Simulation summary

Task: estimate the HSE06 result for F on O's site in RbSmMo2O8 (Pbcn) (site 8d at 0.24 0.41 0.68) (remark: 4f levels left out).
Answer: donor level (+/0) above E_v 3.64 eV and donor level (+/0) below E_c 1.47 eV

Task: estimate the HSE06 result for a substitutional magnesium impurity at the gallium site (Mg_Ga) in scandium gallium nitride ScGa7N8 (Cm, monoclinic) (4b (0.25, 0.25, 0.5)) (remark: further charges may be stable).
Answer: 300 K emission peak width (FWHM) for capture of a CBM electron by the 0 charge state 0.46 eV